Simulation summary

With HSE06 hybrid DFT, we obtain for Fr2WOCl5 (I4mm) (remark: doubtful: the average over energy may be far from the value at the Fermi level itself, and can even change the other way) a density of states within about 0.2 eV of the Fermi level of 0.510 states/eV per atom.
With N12, we obtain for VGeSb (I4mm) a density of states within about 0.2 eV of the Fermi level of 0.548 states/eV per atom, a mean Fermi velocity of 3.192 10⁵ m/s, a shear modulus (Hill average) of 88.77 GPa, a Young's modulus (Hill average) of 216.6 GPa, an elastic constant C11 of 240.8 GPa and an elastic constant C12 of 85.33 GPa.
Calculations on HfTiMnNi intermetallic (P4mm) (at the lattice parameters of HfTiMnRh) with DFT-LDA yield a density of states within about 0.2 eV of the Fermi level of 0.805 states/eV per atom and a mean Fermi velocity of 3.143 10⁵ m/s.
Calculations on SnFe3Ge2 (P6/mmm) (-1.5% uniaxial strain along [11-20]) with rev-vdW-DF2 yield a density of states within about 0.2 eV of the Fermi level of 1.086 states/eV per atom, a spin polarisation near the Fermi level of -46.58 % and a largest spin moment on one atom of 1.435 μB.